DFT results

Crystal  Symmetry  System  Theory  Adhesion energy per unit area on GaN(10−10) from r2SCAN DFT [J/m2]  r2SCAN ratio of work of adhesion on GaN(10−10) to work of cohesion  Interface energy with GaN(10−10) (r2SCAN) [J/m2]
cubic Al<sub>2</sub>Sc<sub>6</sub>N  Fm-3m  partner: GaN(10-10)  r²SCAN  2.68  1.04  0.48